| crystal | space group | case | functional | remark | result |
|---|---|---|---|---|---|
| NbRh | P4/mmm | - | r²SCAN+SOC | - | density of states within about 0.4 eV of the Fermi level 0.814 states/eV per atom |
| Nb₂Co₃Zn₂ | R3̄m | - | HSE06 hybrid DFT | - | net magnetic moment 0.14 μB per atom |
| NaCuCdS₂ | P3m1 | substitutional Al impurity at the Cd site, sublattice concentration 1/9 | r2SCAN meta-GGA | doubtful | substitution energy 0.24 eV |
| Mn₂Pd₉Ag | P4/mmm | neutral missing Mn atom, 48-atom supercell | r2SCAN meta-GGA | - | density of states within about 0.4 eV of the Fermi level 0.760 states/eV per atom; spin polarisation near the Fermi level -18.02 %; net spin moment of the cell 39.7 μB; largest spin moment on one atom 4.287 μB |
| BiSBr | P2₁/m | freestanding sheet, layer number N = 1 | rVV10 | - | ionization potential 6.68 eV |
| CaCuSn | P31m | neutral missing Sn atom, 27-atom supercell | rev-vdW-DF2 | - | density of states within about 0.4 eV of the Fermi level 0.524 states/eV per atom |
| Y2FeGa6 | - | (111) film, about 15 Å thick (on the ordered crystal's own axes), with Zn for the outermost Ga | DFT (PBEsol) | - | density of states within about 0.2 eV of the Fermi level 0.646 states/eV per atom; spin polarisation near the Fermi level -2.37 %; largest spin moment on one atom 1.937 μB |
| CoPdSi | P4/nmm | substitutional Ge impurity at the Si site, sublattice concentration 1/8 | DFT-LDA | doubtful: it includes the strain energy of another functional's geometry | substitution energy 0.93 eV |
| Rb₄SSe(101) surface | P4/mmm | t_film = 4.5 Å | HSE06 hybrid DFT | - | electron affinity 1.05 eV |
| Co₂AlSi(110) surface | Fm3̄m | t_film = 5.9 Å | PET-OMat-S (machine-learned potential) | - | surface energy 1.46 J/m² |
| SrGaP₂O₈ | C2/m | - | MVS | - | density of states within about 0.4 eV of the Fermi level 0.636 states/eV per atom |
| Mg₂Pt | I4/mcm | substitutional Mn impurity at the Mg site, sublattice concentration 1/16 | HSEsol | - | density of states within about 0.4 eV of the Fermi level 0.261 states/eV per atom; spin polarisation near the Fermi level -3.78 %; net spin moment of the cell 4.689 μB; largest spin moment on one atom 4.485 μB |
| VW₃Se₈ | Pmm2 | neutral missing W atom (site 3 of 3), 24-atom supercell | PBEsol+DMFT | - | largest lasting moment of a d shell in the paramagnet 0.421 μB; largest instantaneous moment of a d shell 1.868 μB |
| RhPdBi₄ | P4/mmm | - | DFT (PBEsol) | - | volume 25.0 Å³ per atom |
| Mg2Co3CuO6 | Pm | - | PET-OMat-S (machine-learned potential) | not the ground state | volume 9.9 Å³ per atom |
| LaAlB₂O₆ | R3̄ | substitutional Ca impurity at the La site, sublattice concentration 1/4 | MS0 | - | net spin moment of the cell 0.999 μB; largest spin moment on one atom 0.061 μB |